First-principles data

YTiTaO<sub>6</sub> (Pna2<sub>1</sub>, #33) was studied in G0W0@r²SCAN (with r²SCAN's spin-orbit coupling added), where its calculated E<sub>g</sub>^dir (G0W0+SOC) equals 5.16 eV and its calculated energy difference between the lowest direct and fundamental quasiparticle gaps (G₀W₀ including spin–orbit coupling) equals 0.00 eV.

C40 WAl<sub>2</sub>(0001) surface was studied in r2SCAN, where its workfunction equals 4.42 eV.

Within r²SCAN+U, MgTi(BO3)2 (R-3) (temperature: 300) is found to have a lattice thermal conductivity along the c axis at 300 K (BTE, r2SCAN+U) of 10.20 W/(m·K).

Within r2SCAN, TaMo<sub>3</sub>(112) surface (Immm, #71) is found to have a workfunction of 4.57 eV.